(2×1)-reconstructed Si(001) slab with the remaining surface sites capped by Cl atoms, reaction F* + H* → HF(g) (recombinative desorption) at the two atoms of one dimer (Si-F and Si-H), calculated in a cell of 2.36 square nanometers
functional: rev-vdW-DF2//r2SCAN+rVV10
remark: r2SCAN+rVV10 missed its lab check on barriers; the saddle may be that of another motion
activation barrier: 2.58 eV
reverse barrier (from the adsorbed products): 0.17 eV
overall barrier (largest rise from any state to a later one, desorption included): 2.92 eV

Ge(100)(2×1) with two H atoms per dimer (one on each Ge), etch step (*Ge)GeCl3 → *GeCl + GeCl2(g) (GeCl2 leaving; once the site has reacted with 2 HCl), computational cell spanning 1.28 nm² in the surface plane
functional: RPBE//r2SCAN+rVV10
remark: r2SCAN+rVV10 missed its lab check on barriers
activation barrier: 0.62 eV
overall barrier (largest rise from any state to a later one, desorption included): 0.62 eV

α-cristobalite SiO2(101) surface with 4.9 single silanol groups/nm², reaction O-SiMe2Cl* + NH3 → O-SiMe2(NH2)* + HCl (co-reactant's ligand exchange; following O-H* + SiMe2Cl2 → O-SiMe2Cl* + HCl; the grafted Si is bonded to one O of the surface), calculated in a cell of 1.63 square nanometers
functional: rev-vdW-DF2//r2SCAN+rVV10
remark: r2SCAN+rVV10 missed its lab check on barriers; a higher saddle may lie on the way
activation barrier (from the adsorbed state): 0.80 eV
transition-state energy (relative to the separated reactants): 0.12 eV
reverse barrier (from an intermediate): 0.65 eV
overall barrier (largest rise from any state to a later one, desorption included): 1.01 eV

β-Si3N4(0001) with 6.0 NH2 and 6.0 NH per nm², etch step (*N)2(*NH)SiCl + H2O(g) → (*N)2(*NH)Si(OH) + HCl(g) (H2O replacing Cl), 1.50 nm² cell
functional: HSE06-D3(BJ)//r2SCAN+rVV10 with a ωB97M-V cluster correction
remark: r2SCAN+rVV10 missed its lab check on barriers; the saddle may be that of another motion
activation barrier (from the adsorbed state): 1.76 eV
transition-state energy (relative to the separated reactants): 1.36 eV
reverse barrier (from the adsorbed products): 1.46 eV